Within DFT-PBE, neutral V_Ti in TaTiCN in P4/mmm (32-atom supercell) is found to have an average DOS within approximately ±0.4 eV of the Fermi level of 0.336 states/eV per atom.
A thin (100)-oriented layer of PdNiGeSi (film thickness ~8 Å, plane indexed on the ordered lattice, Ta replacing the outermost Ge atoms) was studied in DFT-PBE, where its average DOS within approximately ±0.2 eV of the Fermi level equals 0.526 states/eV per atom.
Within DFT-r2SCAN, the InVO₃ (001) surface in Pnma (10.4 Å thick) is found to have an electron work function of 4.15 eV.
Within DFT-PBEsol, a neutral Cu vacancy in Cu2Al3 in P-1 (35-atom cell) is found to have an average DOS within approximately ±0.4 eV of the Fermi level of 0.336 states/eV per atom.
Within PBE+D3, ordered AlP₀.₂₅As₀.₇₅ in Cm is found to have a volume per atom of 22.4 A^3/atom.
A nanosheet of As₂Te₃ (arsenic telluride) in C2/m (thickness of 2 layers) was studied in DFT (LDA), where its calculated E_g equals 0.53 eV. Experimentally, bulk As2Te3 (monoclinic, C2/m) has a band gap of 1.0 eV (0 K).
Within DFT-PBEsol, LaLuO₃ (lanthanum lutetium oxide) in P3m1 is found to have an E_f of -3.51 eV/atom.
Within DFT-PBEsol, the (100) surface plane of Mn₂Sb (dimanganese antimonide) in P4/nmm (3.9 Å thick) (remark: not the ground state) is found to have a net spin moment of 2.31 μB/atom.